Simulation summary

## KPS5Zr in C2/m, no. 12
HSE06 results
calculated band gap: 2.68 eV

## C4TaTi5 in C2/m, no. 12
r2SCAN results
mean Bader charge (Ti): 1.27 e
mean Bader charge (Ta): 1.95 e
mean Bader charge (C): -2.08 e

## Ag2AuBaMg in Imm2, no. 44
r2SCAN results
quadrupole coupling size (Mg): 1.26 MHz
highest NQR line (Mg): 0.377 MHz

## Cu3GeO4 in Pmn21
r²SCAN+U results
field gradient Vzz (Ge): -4.37 ×10²¹ V/m²
field gradient's asymmetry (Ge): 0.14
quadrupole coupling size (Ge): 20.7 MHz
highest NQR line (Ge): 3.44 MHz